According to HISS, the (001) surface of ordered Ta₀.₈Nb₀.₂ (I4/m) (6.6 Å film) has a density of states within about 0.2 eV of the Fermi level of 0.769 states/eV per atom.